Au₄Cu₄Sn intermetallic in I4/m, (0 0 1) facet, 4.3 Å thin film
functional: PBEsol
remark: doubtful
density of states within about 0.2 eV of the Fermi level: 0.359 states/eV per atom

Ta6Mo, (10-11) film, about 8 Å thick ({653} on the underlying cubic axes)
functional: r2SCAN
density of states within about 0.2 eV of the Fermi level: 1.073 states/eV per atom

B2 CaPd
functional: r2SCAN
density of states within about 0.2 eV of the Fermi level: 0.353 states/eV per atom

VIrCuGa intermetallic in F4̄3m, (1 1 0) facet, 6.3 Å thin film
functional: r2SCAN
density of states within about 0.2 eV of the Fermi level: 0.805 states/eV per atom

CaRhBi intermetallic in Pnma, (0 1 0) facet, 9.3 Å thin film
functional: TM
density of states within about 0.2 eV of the Fermi level: 0.702 states/eV per atom

LaNi₃Zn₂ intermetallic in Cmcm, (1 1 0) facet, 18.4 Å thin film
functional: HSE06
density of states within about 0.2 eV of the Fermi level: 0.376 states/eV per atom

Mg₃HfAu₄ intermetallic in P4/mmm, (1 1 0) facet, 9.1 Å thin film
functional: PBEsol
remark: doubtful
density of states within about 0.2 eV of the Fermi level: 0.562 states/eV per atom

SnMoSe₃Te in Pm, sheet, 1-layer
functional: HSE06
density of states within about 0.2 eV of the Fermi level: 0.178 states/eV per atom

MgAg₃ intermetallic in P6₃/mmc, (0001) facet, 7.1 Å thin film
functional: AM05
density of states within about 0.2 eV of the Fermi level: 0.448 states/eV per atom

Ti2CSb in R-3m, (11-20) surface, 8.0 Å film
functional: rev-vdW-DF2
density of states within about 0.2 eV of the Fermi level: 0.759 states/eV per atom

ScNiP (scandium nickel phosphide) in Pnma, (0 1 0) facet, 5.6 Å thin film
functional: vdW-DF3-opt2
density of states within about 0.2 eV of the Fermi level: 0.703 states/eV per atom

FeCo4Ni2 in R3m, (11-20) surface, 3.7 Å film
functional: PBEsol
density of states within about 0.2 eV of the Fermi level: 1.414 states/eV per atom
spin polarisation near the Fermi level: -72.80 %
largest spin moment on one atom: 2.896 μB